Formula & Symmetry & Theory & Volumetric mass density [g/cm^3] & Mean distance to the closest neighbouring atom [Å] & Lattice parameter a [Å] & Mean La-site bond distance (CN = 6) [Å] \\
\hline
ordered LaGa0.5Al0.5 & R3m & rVV10 & 5.642 & 2.938 & 4.685 & 3.246 \\